- Ag10FeCu5 in P4mm, intermediate defect pair: r²SCAN (remark: doubtful: the run may have ended in a false, metastable or unconverged electronic or spin state) defect–defect interaction energy (negative if attractive) 0.006 eV
- NaAl11N12 in P1, intermediate defect pair: r2SCAN+rVV10 (remark: doubtful: it includes the strain energy of another functional's geometry) defect–defect interaction energy (negative if attractive) -0.317 eV
- Hg6Zn3TeS5Se3 in Cm, two solute atoms far from each other: r2SCAN+rVV10 (remark: doubtful: the reference from which the result counts may be unsound) defect–defect interaction energy (negative if attractive) -0.162 eV
- Ta6SbAs8P3 in Cm, intermediate defect pair: OFR2 (remark: doubtful: it includes the strain energy of another functional's geometry) defect–defect interaction energy (negative if attractive) -0.108 eV
- Pd9Te16N2 in P1, intermediate defect pair: HISS (remark: doubtful: it includes the strain energy of another functional's geometry) defect–defect interaction energy (negative if attractive) -1.243 eV
- Ta4CdRh11 in P4/mmm, intermediate defect pair: r2SCAN+SOC (remark: doubtful: it includes the strain energy of another functional's geometry) defect–defect interaction energy (negative if attractive) 0.025 eV
- Ga6AlCN6 in C2, intermediate defect pair: PBEsol (remark: doubtful) defect–defect interaction energy (negative if attractive) -0.026 eV
- Al7SiP6As2 in Imm2, intermediate defect pair: PET-OMat-S (machine-learned potential) defect–defect interaction energy (negative if attractive) 0.637 eV
- Mg2Hg3Zn2SbTe6 in P1, dopants on nearby sites: PET-OMAD-S (machine-learned potential) (remark: doubtful: the cells may differ in a second way, such as a distortion that only some of them made, so their differences needn't come from the stated change) defect–defect interaction energy (negative if attractive) -0.140 eV
- Sc4InGaON5 in P1, dopants on nearby sites: LDA (remark: doubtful: it includes the strain energy of another functional's geometry) defect–defect interaction energy (negative if attractive) 0.441 eV
- Y4Zn2Ge2AsN7 in Cm, close pair: r²SCAN (remark: doubtful: the reference from which the result counts may be unsound) defect–defect interaction energy (negative if attractive) 4.128 eV
- Si10C9Br in Cm, close pair: HSE06 (remark: doubtful: it includes the strain energy of another functional's geometry) defect–defect interaction energy (negative if attractive) -1.743 eV
- ZnAg5Nb2S8 in C222, two solute atoms far from each other: LDA (remark: doubtful: it includes the strain energy of another functional's geometry) defect–defect interaction energy (negative if attractive) 0.050 eV
- Be25As2Te27 in Imm2, dopants on nearby sites: MACE-MPA-0+D3(BJ) (machine-learned potential) defect–defect interaction energy (negative if attractive) -0.384 eV
- RuNi3InSi7 in Amm2, intermediate defect pair: PET-MAD-S 1.6 (machine-learned potential) defect–defect interaction energy (negative if attractive) -0.033 eV
- Zn8CdSe9 in P1, two solute atoms far from each other: PBEsol defect–defect interaction energy (negative if attractive) -0.013 eV